{"compound": "Mg2PdBi", "space_group": "P4/mmm", "method": "r2SCAN", "magnesium electric field gradient (Vzz) [×10²¹ V/m²]": 0.63, "Mg quadrupolar asymmetry parameter ηQ": 0.00, "magnitude of e²qQ/h at the Mg site [MHz]": 3.04, "highest NQR transition frequency for Mg [MHz]": 0.912, "palladium electric field gradient (Vzz) [×10²¹ V/m²]": 3.64, "Pd quadrupolar asymmetry parameter ηQ": 0.00}
{"compound": "Mg3Ni4In", "space_group": "P4/mmm", "method": "r2SCAN", "imaginary dielectric function ε2 (interband only) at 0.5 eV": 50, "imaginary dielectric function ε2 (interband only) at 0.75 eV": 24, "imaginary dielectric function ε2 (interband only) at 1 eV": 18, "imaginary dielectric function ε2 (interband only) at 1.25 eV": 16, "imaginary dielectric function ε2 (interband only) at 1.5 eV": 15, "imaginary dielectric function ε2 (interband only) at 2 eV": 10}
{"compound": "B6Mn21Nb2", "space_group": "Fm-3m, cubic", "method": "r2SCAN", "local magnetic moment on Nb [μ_B]": -0.58}
{"compound": "La2Ni3P4Rh", "space_group": "P-4m2, tetragonal", "method": "r2SCAN", "heat of formation [eV atom⁻¹]": -1.09}